Calculated properties

reaction Rh(CH2CHCHCH2)(Cp)* + O* → Rh(CH2CHCHCH2)* + cyclo[CH(O)CHCHCHCH]* on Rh(211) precovered with 7.9 O per nm², lateral cell area: 1.78 nm² by harmonic transition-state theory on RPBE//rev-vdW-DF2 (remark: the layer rearranges into a higher form than its reference, and a lower one may exist; the surface itself rearranges; only an estimate, as no saddle converged; may be too fast, as any rise to the separated fragments isn't counted) => log10 of the forward rate constant in s⁻¹ at 200 °C, per site at unit coverages -30.8, log10 of the forward rate constant in s⁻¹ at 300 °C, per site at unit coverages -23.1, log10 of the forward rate constant in s⁻¹ at 400 °C, per site at unit coverages -17.8
surface reaction Al(CH3CH(CH2)CH3)3(a) → Al(CH3CH(CH2)CH3)2(a) + CH3CH(CH2)CH3(a) on Al/Ni-terminated NiAl(110) with a preadsorbed PF3 density of 1.8 nm⁻², lateral cell area: 1.64 nm² by harmonic transition-state theory on optB88-vdW//rev-vdW-DF2 (remark: the same calculation in rev-vdW-DF2 missed its lab check on clean surfaces' barriers; an adsorbed state may be short-lived; the saddle has no imaginary mode on a rigid slab; may be too fast, as any rise to the separated fragments isn't counted) => log10 kf(200 °C) in s⁻¹ 9.5, log10 kf(300 °C) in s⁻¹ 10.0, log10 kf(400 °C) in s⁻¹ 10.3